Computed values

B2GP-PLYP-D3(BJ)//ωB97X-D3(BJ) gives the gas-phase dissociative electron attachment e⁻ + Si(OH)(OEt) → Si(OH)⁻ + OEt (remark: not checked against measurements; a structure keeps a stray imaginary mode) a thermochemical threshold at 0 K of 4.46 eV.
PBE0-D3(BJ)//ωB97X-D3(BJ) gives the gas-phase dissociative ionization e⁻ + InBr3(OMe2) → InBr2(OMe2)⁺ + Br + 2 e⁻ (remark: not checked against measurements) a thermochemical threshold at 0 K of 10.15 eV.